Simulation summary

When lillianite (Pb₃Bi₂S₆) is calculated with PBE0 (remark: it relaxed far from the starting structure), the E_form is -0.5 eV atom⁻¹. We ran optB88-vdW on Sc3CrO6 in R-3 and found that its E_form is -3.5 eV atom⁻¹. When C14 TiCr₂ in P6₃/mmc is calculated with r2SCAN+D4, the E_form is 0.1 eV atom⁻¹. We ran B3LYP on γ-Ge₃N₄ and found that its E_form is 0.2 eV atom⁻¹. In the lab, Ge3N4 (phase not stated) shows a formation enthalpy of -61.9 kJ/mol (298 K). We ran BLYP on ThOTe in P4/nmm (remark: it relaxed far from the starting structure) and found that its E_form is -2.7 eV atom⁻¹. When PbFeO(BO₃) in Pnma is calculated with r2SCAN+D3, the E_form is -1.9 eV atom⁻¹. We ran SCAN on chalcopyrite ZnGeP₂ and found that its E_form is -0.3 eV atom⁻¹. When it is measured, the formation enthalpy is -96.7 kJ/mol. When Ba₂BiInSe₅ in Cmc2₁ is calculated with GGA-PBEsol, the E_form is -1.2 eV atom⁻¹.